Calculated properties

* wurtzite ZnO, Ag on the Zn site paired with S on the O site, charge 0, spin 1/2, about C3v symmetry, nucleus: Zn with 4 O at 1.97 to 2.02 Å, 4.69 Å from the atom with the most spin: HSE06 hybrid DFT (remark: the isotropic part lacks core polarization) isotropic hyperfine coupling constant of ⁶⁷Zn 2.65 MHz, Zn-67 anisotropic HFCC A_dip (A∥ = A_iso + 2A_dip) 0.49 MHz